Computed values

the gas-phase ligand exchange MoO2Br2 + Ga(CH3)3 → MoO2(CH3)Br + Ga(CH3)2Br | ωB97X-D3(BJ) | Mo-Br distance (reacting bond in the first reactant) 2.38 Å | Mo-Br Mayer bond order (reacting bond in the first reactant) 1.03 | Hirshfeld charge on the Mo in the first reactant 0.83 e | Ga-C distance (reacting bond in the second reactant) 1.97 Å | Ga-C Mayer bond order (reacting bond in the second reactant) 1.03 | Hirshfeld charge on the Ga in the second reactant 0.52 e